single Mg atom adsorbed at an A-type, square-microfaceted step of Ag(111) | PBEsol | energy at the step's foot relative to the terrace -0.545 eV
a-In–Ga–Zn–O with cation ratio In:Ga:Zn = 2:3:1, Ga atom (neighbours O at 1.88, 1.95, 1.97 and 2.03 Å; H at 1.58 Å; nearest metal Ga at 2.99 Å; 1.58 Å from the defect) at an O vacancy holding two H (charge 0; as two H on metals; the missing O was bonded to 1 In, 2 Ga and 1 Zn; nearest metals Ga at 2.0 Å, Ga at 2.2 Å, In at 2.3 Å, Zn at 2.8 Å and Ga at 3.4 Å) | LAK ΔSCF on r2SCAN geometries (remark: not checked against measurements; a learned potential made the glass) | core-level Ga 2p binding-energy shift (relative to its element's mean in the defect-free film) -0.29 eV